Calculated properties

| crystal | case | theory | remark | result |
|---|---|---|---|---|
| SiO* → O* + Si* on Ru(0001) | - | r²SCAN+rVV10//rev-vdW-DF2 | the same calculation in rev-vdW-DF2 missed its lab check | ETS − EIS, with the adsorbed reactant as initial state 0.72 eV; ETS − E(gas-phase reactant) -2.57 eV |
| the reaction HCOOH* → COOH* + H* on Mo(110) precovered with 5.3 Br per nm² | 1.12 nm² cell | r²SCAN+rVV10//rev-vdW-DF2 | the same calculation in rev-vdW-DF2 missed its lab check on clean surfaces' barriers; the layer rearranges into a higher form than its reference, and a lower one may exist; the barrier may be too high, as the path starts above the reactants' lowest state | ETS − EIS, with the adsorbed reactant as initial state 0.46 eV; reverse reaction barrier with respect to separately adsorbed products 1.14 eV |